Compound, Symmetry, Case, Theory, Remark, Isotropic ¹³C hyperfine coupling a [MHz], Axial ¹³C hyperfine coupling b (A∥ = a + 2b) [MHz], Net spin on the atom (in its Voronoi cell) [electrons]
C, Fd3̄m, "silver substitutional, charge 0, spin 3/2, about Td symmetry, nucleus: C with 4 C at 1.49 to 1.56 Å, 2.58 Å from the atom with the most spin, mean of 12 alike", PBEsol on HSE06 geometries, -, -3.37, 0.64, 0.014
4H-SiC, -, "complex of a magnesium substitutional on silicon and a magnesium substitutional on silicon, 4H polytype, charge 0, spin 2, on the hexagonal site of Si and the quasi-cubic site of Si, about C1 symmetry, nucleus: C with 3 Si at 1.84 to 1.85 Å and 1 Mg at 2.11 Å, 3.25 Å from the atom with the most spin", DD-PBE0 on HSE06 geometries, a state with opposed spins is lower; the ground state is unsure, 7.95, 5.79, 0.262